{"compound": "monoclinic CaLaCrTiO6", "space_group": "Pc, No. 7", "method": "r²SCAN+U and HSE06", "wavenumber ν̃ of the most intense IR line [cm-1]": 349, "IR intensity of the most intense mode [km/mol]": 1602, "total IR intensity [km/mol]": 13570, "maximum polar LO phonon wavenumber [cm-1]": 766}
{"compound": "monoclinic SrAgScS3", "space_group": "P2_1/m, No. 11", "method": "r²SCAN", "wavenumber ν̃ of the most intense IR line [cm-1]": 168, "IR intensity of the most intense mode [km/mol]": 584, "total IR intensity [km/mol]": 2837, "maximum polar LO phonon wavenumber [cm-1]": 346}
{"compound": "tetragonal Hf2FePtSb2", "space_group": "I-42d, No. 122", "method": "r²SCAN", "wavenumber ν̃ of the most intense IR line [cm-1]": 255, "IR intensity of the most intense mode [km/mol]": 1266, "total IR intensity [km/mol]": 3020, "maximum polar LO phonon wavenumber [cm-1]": 293}
{"compound": "monoclinic KLaPdO3", "space_group": "C2/m, No. 12", "method": "r²SCAN", "wavenumber ν̃ of the most intense IR line [cm-1]": 607, "IR intensity of the most intense mode [km/mol]": 1120, "total IR intensity [km/mol]": 3967, "maximum polar LO phonon wavenumber [cm-1]": 689}
{"compound": "rhombohedral KLaO2", "space_group": "R-3m, No. 166", "method": "r²SCAN", "wavenumber ν̃ of the most intense IR line [cm-1]": 201, "IR intensity of the most intense mode [km/mol]": 2175, "total IR intensity [km/mol]": 2727, "maximum polar LO phonon wavenumber [cm-1]": 490}
{"compound": "cubic Mn3Fe2Ge3O12", "space_group": "Ia-3d, No. 230", "method": "r²SCAN+U and HSE06", "wavenumber ν̃ of the most intense IR line [cm-1]": 699, "IR intensity of the most intense mode [km/mol]": 3075, "total IR intensity [km/mol]": 15101, "maximum polar LO phonon wavenumber [cm-1]": 808}
{"compound": "triclinic BaV3O8", "space_group": "P-1, No. 2", "method": "r²SCAN+U and HSE06", "wavenumber ν̃ of the most intense IR line [cm-1]": 750, "IR intensity of the most intense mode [km/mol]": 3196, "total IR intensity [km/mol]": 17224, "maximum polar LO phonon wavenumber [cm-1]": 966}
{"compound": "monoclinic K2Zn2Si8O19", "space_group": "C2, No. 5", "method": "r²SCAN", "wavenumber ν̃ of the most intense IR line [cm-1]": 1069, "IR intensity of the most intense mode [km/mol]": 3631, "total IR intensity [km/mol]": 22277, "maximum polar LO phonon wavenumber [cm-1]": 1232}